Calculated properties

We ran DFT (LDA) on Ba2Sr2Ti2Se5S3 (#1) (remark: doubtful: it includes the strain energy of another functional's geometry) and found that its E_f is -1.87 eV atom⁻¹.

We ran DFT (r2SCAN) on MoCoRh5Ga (#47) (remark: doubtful: the reference from which the result counts may be unsound) and found that its E_f is -0.24 eV atom⁻¹.

When YPtP (P-6m2) is calculated with PET-OMAD-S (machine-learned potential), the E_f is -1.42 eV atom⁻¹.

When NiPS (#156) is calculated with rVV10, the E_f is -0.20 eV atom⁻¹.

When NaScS2 (#160) is calculated with MS2 (remark: doubtful: it includes the strain energy of another functional's geometry), the E_f is -1.88 eV atom⁻¹.

When Sb3AsO4F4 (P1) is calculated with r2SCAN+D3(BJ), the E_f is -1.85 eV atom⁻¹.

We ran PET-OMat-S (machine-learned potential) on CaAl4As4Se (#160) and found that its E_f is -0.66 eV atom⁻¹.

We ran SCAN on HfPt7 (Fm-3m) and found that its E_f is -0.59 eV atom⁻¹.

We ran hybrid DFT (HSE06) on Fr2AgCl5 (#123) (remark: doubtful: it relaxed to a cell whose proportions differ from the given one's by over 8%) and found that its E_f is -1.17 eV atom⁻¹.

When Ta3MoAs4 (#5) is calculated with hybrid DFT (HSE06), the E_f is -0.59 eV atom⁻¹.

When Pb2SSe2Te (#156) is calculated with rVV10, the E_f is -0.14 eV atom⁻¹.

When ordered Mg0.5Cd1.5Pd (#191) is calculated with WC (remark: doubtful: it includes the strain energy of another functional's geometry), the E_f is -0.23 eV atom⁻¹.